Computed values

O dangling bond (backed by one Si) near the interface of SiO2 on the polar faces of 4H-SiC, 3.3 Å into the amorphous SiO2 from interface 1, the Si face, (0001), of 4H-SiC against SiO2, total charge 0, reaction: O-H + H′2 → O-H′ + HH′ | hybrid DFT (HSE06) (remark: one path at one site in one model; this method missed its lab check) | forward barrier: 3.13 eV | reverse barrier: 3.19 eV | reaction energy (final less initial state): -0.06 eV
oxygen vacancy near the a-HfO$_{2}$/a-In$_{2}$O$_{3}$ interface, 2.4 Å into the amorphous In2O3 from interface 1, total charge +1, reaction: H in the O vacancy → the vacancy + H on a nearby anion | hybrid DFT (HSE06) (remark: one path at one site in one model; an end point may not be fully relaxed; may include a change elsewhere in the stack; not checked against measurements) | forward barrier: 1.39 eV
a regular Zn-O bond near the interface of amorphous HfO2 on amorphous In3GaZn2O8, 0.9 Å into the amorphous HfO2 from interface 1, total charge 0, reaction: Zn-O + H2 → Zn-H + H-O | hybrid DFT (HSE06) (remark: one path at one site in one model; the bonds that change differ from those named; not checked against measurements) | forward barrier: 1.08 eV | reverse barrier: 1.00 eV | reaction energy (final less initial state): 0.08 eV
gallium dangling bond back-bonded to three nitrogen atoms near the interface of SiO$_{2}$ on polar GaN faces, 0.7 Å into the GaN from interface 1, the Ga face, (0001), of GaN against SiO2, total charge 0, reaction: Ga• + H2O → Ga-OH + H | HISS (remark: one path at one site in one model; the dangling bond's spin starts on another atom; the released atom ends up bonded, not free; more than one step, with one saddle converged; not checked against measurements) | forward barrier: 2.02 eV
Si dangling bond backed by two O and one Si near the SiO$_{2}$/Si(001) interface (model 2), 0.9 Å into the amorphous SiO2 from interface 1, total charge 0, reaction: Si-H + HCl → Si-Cl + H2 | RPBE (remark: one path at one site in one model; not checked against measurements) | forward barrier: 1.44 eV | reverse barrier: 1.26 eV | reaction energy (final less initial state): 0.19 eV
threefold-coordinated Si atom bonded to two N and one O, close to the Si$_{4}$O$_{5}$N$_{2}$/Si(001) interface, 4.1 Å into the amorphous Si4O5N2 from interface 1, total charge 0, reaction: Si• + HCl → Si-Cl + H | DFT (r2SCAN) (remark: one path at one site in one model; the released atom ends up bonded, not free; a doubtful saddle; no saddle lies above both ends; not checked against measurements) | forward barrier: 0.00 eV
N dangling bond (backed by two Si and one Ga) near the interface of Si$_{3}$N$_{4}$ on the polar faces of GaN, 1.3 Å into the amorphous Si3N4 from interface 1, the Ga face, (0001), of GaN against Si3N4, total charge +1, reaction: N-H + H on an anion → bare N + H2 | hybrid DFT (HSE06) (remark: one path at one site in one model; the bonds that change differ from those named; more than one step, with one saddle converged; a lower spin state wasn't relaxed; no saddle lies above both ends; not checked against measurements) | forward barrier: 5.26 eV
normal O site near the interface of an amorphous Al$_{2}$O$_{3}$ film on amorphous In$_{3}$GaZn$_{2}$O$_{8}$, 3.9 Å into the amorphous In3GaZn2O8 from interface 1, total charge +1, reaction: O-H → H on another O, sought towards the channel's middle | HISS (remark: one path at one site in one model; may include a change elsewhere in the stack; more than one step, with one saddle converged; not checked against measurements) | forward barrier: 0.57 eV
a Ge dangling bond (backed by three Ge) near the interface of GeO2 on Ge(001), 1.5 Å into the Ge from interface 2, total charge +1, reaction: Ge-H + H in a bond of the channel → bare Ge + H2 | DFT (r2SCAN) (remark: one path at one site in one model; the reactants have a lower arrangement; not checked against measurements) | forward barrier: 0.81 eV | reaction energy (final less initial state): 0.06 eV
regular zinc-oxygen bond near the interface of amorphous HfO$_{2}$ on amorphous InGaZnO$_{4}$, 0.4 Å into the amorphous HfO2 from interface 1, total charge 0, reaction: Zn-O + H2 → Zn-H + H-O | DFT (r2SCAN) (remark: one path at one site in one model; the reactants have a lower arrangement; not checked against measurements) | forward barrier: 0.77 eV
normal O site near the interface of an amorphous HfO$_{2}$ film on amorphous InGaZn$_{4}$O$_{7}$, 0.6 Å into the amorphous InGaZn4O7 from interface 1, total charge +1, reaction: O-H → H on another O, sought towards the channel's middle | hybrid DFT (HSE06) (remark: one path at one site in one model; not checked against measurements) | forward barrier: 0.09 eV | reverse barrier: 0.14 eV | reaction energy (final less initial state): -0.06 eV
•Si≡Si3 defect near the HfSiO$_{4}$/Si(001) interface, 0.6 Å into the Si from interface 1, the upper (001) face of Si against HfSiO4, total charge 0, reaction: Si• + HF → Si-F + H | hybrid DFT (HSE06) (remark: one path at one site in one model; the released atom ends up bonded, not free; more than one step, with one saddle converged; not checked against measurements) | forward barrier: 1.25 eV | reverse barrier: 0.44 eV
Si2N2O on Si(001), Si dangling bond (backed by three Si, a centre of the Pb family) near the interface, 0.8 Å into the Si from interface 1, total charge 0, reaction: Si• + H2 → Si-H + H | LC-ωPBE (remark: one path at one site in one model; the released atom ends up bonded, not free; an end point may not be fully relaxed; the same calculation in HSE06 missed its lab check) | forward barrier: 0.87 eV
an N dangling bond (backed by two Si) near the interface of SiO2 on Si3N4, 4.9 Å into the amorphous Si3N4 from interface 1, total charge 0, reaction: N-H → bare N + H on a nearby anion | HISS (remark: one path at one site in one model; not checked against measurements) | forward barrier: 2.27 eV | reverse barrier: 0.44 eV | reaction energy (final less initial state): 1.83 eV
silicon dangling bond backed by one germanium, one oxygen and one silicon atom near the interface of HfO$_{2}$/SiO$_{2}$ on Si$_{0.75}$Ge$_{0.25}$(001) strained to the silicon lattice, 0.6 Å into the Si0.75Ge0.25 from interface 1, the upper (001) face of Si0.75Ge0.25 against SiO2, total charge +1, reaction: Si-H + H in a bond of the channel → bare Si + H2 | HISS (remark: one path at one site in one model; the same calculation in HSE06 missed its lab check) | forward barrier: 0.98 eV | reverse barrier: 0.81 eV | reaction energy (final less initial state): 0.17 eV
•Si≡Si3 defect near the Al$_{2}$O$_{3}$/Si(001) interface, 0.9 Å into the Si from interface 1, the upper (001) face of Si against Al2O3, total charge 0, reaction: Si-H + H2O → Si-OH + H2 | r²SCAN+rVV10 (remark: one path at one site in one model; a route with other bond changes is lower; not checked against measurements) | forward barrier: 1.61 eV | reverse barrier: 1.90 eV